First-principles data

crystal	symmetry	theory	enthalpy of formation [eV per atom]
RuTeSe	#31	DFT-r2SCAN	-0.4